Computed values

At the RPBE//rev-vdW-DF2 level, the conversion of MoBr₄(g) + 4/3 (CH₃)₃CNH₂(g) to Mo(s) + 4/3 CH₃C(CH₂)CH₃(g) + 2/3 N₂(g) + 4 HBr(g) (remark: this method missed its lab check, putting depositions too far uphill) shows an electronic reaction energy of 2.58 eV, a reaction free energy with each gas at 1 bar (200 °C) of -0.37 eV, a reaction free energy with each gas at 1 bar (300 °C) of -0.87 eV and a reaction free energy with each gas at 1 bar (400 °C) of -1.36 eV.
According to RPBE//rev-vdW-DF2, the reaction Mo((CH3)3CN)2(N(CH3)2)2(g) + Si2H6(g) → MoSi2(s) + 2 CH3C(CH2)CH3(g) + 2 CH3NCH2(g) + 5 H2(g) + N2(g) (remark: this method missed its lab check, putting depositions too far uphill) has an electronic reaction energy of 1.10 eV, a reaction free energy with each gas at 1 bar (200 °C) of -4.85 eV, a reaction free energy with each gas at 1 bar (300 °C) of -5.91 eV and a reaction free energy with each gas at 1 bar (400 °C) of -6.97 eV.
According to RPBE//rev-vdW-DF2, the reaction Ru(EtCp)(dmpd)(g) + 22/3 H2(g) → Ru(s) + 16/3 C2H4(g) + 10/3 CH4(g) (dmpd: 2,4-dimethylpentadienyl) (remark: this method missed its lab check, putting depositions too far uphill) has an electronic reaction energy of -3.20 eV, a reaction free energy with each gas at 1 bar (200 °C) of -3.71 eV, a reaction free energy with each gas at 1 bar (300 °C) of -3.99 eV and a reaction free energy with each gas at 1 bar (400 °C) of -4.23 eV.
At the r2SCAN+rVV10//rev-vdW-DF2 level, the reaction Ni(EtCp)2(g) + 6 Al(CH3)2Cl(g) → NiAl3(s) + 3 Al(CH3)Cl2(g) + 23/7 cyclo[C(CHCH3)CHCHCHCH](g) + 131/14 H2(g) (remark: this method missed its lab check, putting depositions too far uphill) shows an electronic reaction energy of 6.46 eV, a reaction free energy with each gas at 1 bar (200 °C) of 1.02 eV, a reaction free energy with each gas at 1 bar (300 °C) of 0.21 eV and a reaction free energy with each gas at 1 bar (400 °C) of -0.63 eV.
According to rev-vdW-DF2, the reaction 2 RuH2(PF3)4(g) + Si3H8(g) → Ru2Si3(s) + 8 PF3(g) + 6 H2(g) (remark: this method missed its lab check, putting depositions too far uphill) has an electronic reaction energy of 0.49 eV, a reaction free energy with each gas at 1 bar (200 °C) of -7.27 eV, a reaction free energy with each gas at 1 bar (300 °C) of -8.73 eV and a reaction free energy with each gas at 1 bar (400 °C) of -10.17 eV.
According to optB88-vdW//rev-vdW-DF2, the reaction Ni(acac)2(g) + Si2H6(g) → NiSi2(s) + 2 CH3C(O)CHCCH2(g) + 2 H2(g) + 2 H2O(g) (acac: acetylacetonate) (remark: this method missed its lab check, putting depositions too far uphill) has an electronic reaction energy of 2.26 eV, a reaction free energy with each gas at 1 bar (200 °C) of -0.82 eV, a reaction free energy with each gas at 1 bar (300 °C) of -1.42 eV and a reaction free energy with each gas at 1 bar (400 °C) of -2.02 eV.
According to optB88-vdW//rev-vdW-DF2, the reaction Ti(CH3CH(CH3)O)4(g) + Al(C2H5)3(g) → TiAl(s) + 2 CH3CH2CH3(g) + 2 CH3CHCH2(g) + C2H4(g) + 4 CO(g) + 11/2 H2(g) (remark: this method missed its lab check, putting depositions too far uphill) has an electronic reaction energy of 12.29 eV, a reaction free energy with each gas at 1 bar (200 °C) of 2.37 eV, a reaction free energy with each gas at 1 bar (300 °C) of 0.64 eV and a reaction free energy with each gas at 1 bar (400 °C) of -1.09 eV.
At the RPBE//rev-vdW-DF2 level, the reaction Ti(CH3CH(CH3)O)4(g) + 3 Al(CH3CH(CH2)CH3)3(g) → Al3Ti(s) + 9 CH3C(CH2)CH3(g) + 4 CH3C(CH3)O(g) + 13/2 H2(g) (remark: this method missed its lab check, putting depositions too far uphill) shows an electronic reaction energy of 8.52 eV, a reaction free energy with each gas at 1 bar (200 °C) of -4.50 eV, a reaction free energy with each gas at 1 bar (300 °C) of -6.80 eV and a reaction free energy with each gas at 1 bar (400 °C) of -9.10 eV.
At the optB88-vdW//rev-vdW-DF2 level, the reaction 17/4 NbSi2(s) + Nb(N(CH3)2)5(g) → 5/4 Si3N4(s) + 21/4 NbC(s) + 19/4 SiC(s) + 15 H2(g) (remark: this method missed its lab check, putting depositions too far uphill) shows an electronic reaction energy of -9.09 eV, a reaction free energy with each gas at 1 bar (200 °C) of -19.60 eV, a reaction free energy with each gas at 1 bar (300 °C) of -21.10 eV and a reaction free energy with each gas at 1 bar (400 °C) of -22.64 eV.
According to r2SCAN+rVV10//rev-vdW-DF2, the reaction Ir(acac)3(g) + 69/2 H2O2(g) → Ir(s) + 15 CO2(g) + 45 H2O(g) (acac: acetylacetonate) (remark: this method missed its lab check, putting depositions too far uphill) has an electronic reaction energy of -109.70 eV, a reaction free energy with each gas at 1 bar (200 °C) of -126.66 eV, a reaction free energy with each gas at 1 bar (300 °C) of -129.99 eV and a reaction free energy with each gas at 1 bar (400 °C) of -133.24 eV.
According to r2SCAN+rVV10//rev-vdW-DF2, the reaction Rh(EtCp)(chd)(g) + 13 NH3(g) → Rh(s) + 13 HCN(g) + 43/2 H2(g) (chd: 1,3-cyclohexadiene) (remark: this method missed its lab check, putting depositions too far uphill) has an electronic reaction energy of 31.21 eV, a reaction free energy with each gas at 1 bar (200 °C) of 13.00 eV, a reaction free energy with each gas at 1 bar (300 °C) of 10.25 eV and a reaction free energy with each gas at 1 bar (400 °C) of 7.43 eV.
According to rev-vdW-DF2, the reaction 3 Ni(EtCp)2(g) + AlCl3(g) → Ni3Al(s) + 6 cyclo[C(CHCH3)CHCHCHCH](g) + 3/2 H2(g) + 3 HCl(g) (remark: this method missed its lab check, putting depositions too far uphill) has an electronic reaction energy of 5.56 eV, a reaction free energy with each gas at 1 bar (200 °C) of 0.17 eV, a reaction free energy with each gas at 1 bar (300 °C) of -0.77 eV and a reaction free energy with each gas at 1 bar (400 °C) of -1.72 eV.
According to optB88-vdW//rev-vdW-DF2, the reaction WCl5(g) + 9/2 SiH2I2(g) → WSi2(s) + 5/2 SiCl2(g) + 9 HI(g) (remark: this method missed its lab check, putting depositions too far uphill) has an electronic reaction energy of 5.66 eV, a reaction free energy with each gas at 1 bar (200 °C) of 1.52 eV, a reaction free energy with each gas at 1 bar (300 °C) of 0.77 eV and a reaction free energy with each gas at 1 bar (400 °C) of 0.01 eV.
At the RPBE//rev-vdW-DF2 level, the reaction 5/6 NbSi2(s) + Nb(CH3)3Cl2(g) → 11/6 NbC(s) + 7/6 SiC(s) + 1/2 SiCl4(g) + 9/2 H2(g) (remark: this method missed its lab check, putting depositions too far uphill) shows an electronic reaction energy of 0.00 eV, a reaction free energy with each gas at 1 bar (200 °C) of -2.62 eV, a reaction free energy with each gas at 1 bar (300 °C) of -3.00 eV and a reaction free energy with each gas at 1 bar (400 °C) of -3.38 eV.
According to optB88-vdW//rev-vdW-DF2, the reaction Al(CH3)3(g) + 1/3 [CuCl]3(g) → Cu(s) + Al(CH3)2Cl(g) + CH3(g) (remark: this method missed its lab check, putting depositions too far uphill) has an electronic reaction energy of 0.34 eV, a reaction free energy with each gas at 1 bar (200 °C) of -0.14 eV, a reaction free energy with each gas at 1 bar (300 °C) of -0.23 eV and a reaction free energy with each gas at 1 bar (400 °C) of -0.31 eV.
At the rev-vdW-DF2 level, the reaction Cu(P(CH3)3)(acac)(g) + 3/2 [AlCl3]2(g) + 7/2 H2(g) → CuAl2(s) + Al(acac)Cl2(g) + P(CH3)3(g) + 7 HCl(g) (acac: acetylacetonate) (remark: this method missed its lab check, putting depositions too far uphill) shows an electronic reaction energy of 5.84 eV, a reaction free energy with each gas at 1 bar (200 °C) of 3.73 eV, a reaction free energy with each gas at 1 bar (300 °C) of 3.30 eV and a reaction free energy with each gas at 1 bar (400 °C) of 2.89 eV.